Computed values

Crystal & System & Theory & Remark & Result \\
\hline
amorphous Si3N4 with 4.3 NH2 and 4.3 NH per nm² & reaction C3H7Cl2Si* + H2O → C3H8Cl2OSi + H* at a full inhibitor layer of trichloro(propyl)silane (bound by Si(nPr)Cl3 + H* → SiC3H7Cl2* + HCl; 2.6 per nm²), 1.16 nm² cell, gas at 10 Pa & transition-state theory on HSE06-D3(BJ)//r2SCAN+rVV10 & r2SCAN+rVV10 missed its lab check on layers' densities and losses; a higher saddle may lie on the way; its edge-sharing tetrahedra may be unusually reactive; one patch of a glass that a learned potential made; the slab has a lower form & Arrhenius activation energy of the reaction from the adsorbed state (250 °C) 1.11 eV; log10 of the rate constant of the reaction from the adsorbed state in s⁻¹ (250 °C) 0.5; log10 of the reverse rate constant in s⁻¹ (250 °C) -1.0; log10 of the reaction probability per collision (250 °C) -12.7 \\
e + ZnCl$_2$(AsH$_3$) → AsH$_3$ + ZnCl$_2$+ + 2e (dissociative ionization, gas phase) & - & r2SCAN-D4//ωB97X-D3(BJ) & not checked against measurements & thermochemical threshold energy at 0 K 11.58 eV \\